First-principles data

Crystal  System  Functional  Remark  Force experienced by the projectile [eV/Å]  Projectile distance to the closest tungsten atom [angstrom]  Depth z of the projectile (z = 0 at the topmost host atom, z > 0 below) [angstrom]  Projectile kinetic energy [eV]
bare W(100)  one impact of a neutral 15 eV He atom, incident along the normal, on a line that passes 1.08 Å from W at the top and 1.44 Å from W 1.5 Å below the top, slab at 0 K, at the moment of the greatest force on the projectile  r2SCAN molecular dynamics  one trajectory, not a mean  35.1  1.20  -0.15  1.78